Computed values

HSE06 predicts that beryllium molybdate (BeMoO₄) in I4̄, #82 has a calculated bandgap of 5.55 eV.